Computed values

Crystal, Symmetry, System, Functional, Remark, Result
ordered Hf0.5Zr0.5O2, Cmmm, Pb substitutional on Hf (PbHf), r2SCAN, -, Bader charge of the Pb atom (defect charge 0) 2.24 e; Bader charge of the Pb atom (defect charge -2) 1.44 e
rutile TiO2 with 1 Ti replaced by Hf in a supercell of 8 formula units, -, "(110) film clamped to the lattice of IrO2, space group Cm, the ideal rutile cell's axes a ≤ b, single domain at 0 K and fixed strain", LDA, "the same calculation in r2SCAN+rVV10 missed its lab check; functionals give different space groups; for one orientation of the dopants; the cell is polar, so this may be a frozen ferroelectric's response; undoped rutile TiO2 comes out much too soft", permittivity between fields of ±1 MV/cm (normal to the film) 192; polarization induced by 1 MV/cm (normal to the film) 16.89 μC/cm²; energy density stored at 1 MV/cm (normal to the film) 8.20 J/cm³
surface-fluorinated bixbyite Y2O3(111) (F coverage: 3.1 atoms/nm²), -, "reaction Y* + 3 F* + CH4(g) → Y vacancy + YF2(CH3)(g) + HF(g) at a top Y atom (originally bonded to 3 O and 3 F), 1.94 nm² cell", r2SCAN+rVV10, this method missed its lab check on which materials etch, overall reaction energy per atom removed 11.47 eV
Be on the Al site at the 180° domain boundary on the (10-10) plane in wurtzite AlN, -, "the zigzag inversion boundary IDB*, charge -1, one defect per 185 Å² of wall", r2SCAN+rVV10, "not checked against measurements; uncorrected for its images' field, which can attract the wall", binding energy to the wall (positive if they attract) 0.160 eV; size of its energy difference between the two domains 0.000 eV